Formula, Space group, System, Functional, Remark, Directionally averaged hole effective mass (harmonic mean) [m0]
GeO4Ti, "P-4m2, no. 115", using the HfGeO4 cell parameters, GGA-PBEsol, doubtful, 1.487
C6H6AlIO2, "P-1, no. 2", -, HSE06+D3, doubtful, 3.846